Compound	Symmetry	Case	Method	Remark	Result
trigonal Fe2CoNi3	P-3m1, No. 164	-	MACE-MPA-0 (machine-learned potential)	-	bulk modulus 186 GPa
Nb4AlC2As	P-6m2	(11-20) surface, 8.0 Å film	DFT (PBEsol)	-	density of states within about 0.2 eV of the Fermi level 0.703 states/eV per atom
orthorhombic Ag2In2GaSn3	C222, No. 21	-	DFT (PBEsol)	-	formation energy 0.06 eV per atom
tetragonal RuRhPt2Al4	P4mm, No. 99	neutral vacant aluminum site (next to 6 Al, 4 Pt and 4 Ru), 32-site supercell	DFT (r2SCAN)	-	mean outward shift of the defect site's first shell of neighbours -0.022 Å; largest shift of a host atom 0.088 Å
rhombohedral UO2F2	R-3m, No. 166	sheet, N = 4 layers	HSE06+D3(BJ)	-	ionization energy 10.27 eV
Sc6ZnSb2	P-62m	-	SevenNet-0 (machine-learned potential)	-	elastic constant C44 14.86 GPa; Poisson's ratio (Hill average) 0.401
orthorhombic ScNiP	Pnma, No. 62	(010) face, 3.7 Å thin film	vdW-DF3-opt2	-	calculated band gap 0.00 eV
hexagonal Y6MnSn2	P-62m, No. 189	(10-10) face, 14.0 Å thin film	DFT (r2SCAN)	-	mean distance to the nearest neighbour 3.081 Å; distance between the film's outermost nuclei 12.49 Å; shortest distance between two atoms 2.971 Å
monoclinic Pb2ZrTiO6	Cm, No. 8	zirconium-site yttrium, 1 in every 4 substituted	GAM	doubtful: it includes the strain energy of another functional's geometry	substitution energy 1.98 eV
hexagonal SrPdAs	P6_3/mmc, No. 194	(11-20) face, 4.2 Å thin film	DFT (PBEsol)	-	surface energy 1.04 J/m²
triclinic Mg2CdZn3Te6	P1, No. 1	-	hybrid DFT (HSE06)	-	calculated widest gap near the Fermi level 2.316 eV; calculated gap between filled and empty levels 2.316 eV
tetragonal TiGaAl	I4_1/amd, No. 141	-	DFT (r2SCAN)	-	formation energy -0.49 eV per atom
Sr3Ga3Al2	P21/m	neutral Ga-on-Al antisite, 32-atom cell, from the pure elements	DFT (PBEsol)	-	formation energy -0.31 eV
monoclinic Ba2Cu2Cd2S5	C2/m, No. 12	-	hybrid DFT (HSE06)	-	volume 23.4 Å³ per atom
PdNiCuGa	I-4m2	Sn substituting for Ga, 1 in 8	DFT (PBEsol)	-	density of states within about 0.4 eV of the Fermi level 0.352 states/eV per atom
Ba2PI	R-3m	(11-20) surface, 11.7 Å film	DFT (r2SCAN)	-	surface energy 0.57 J/m²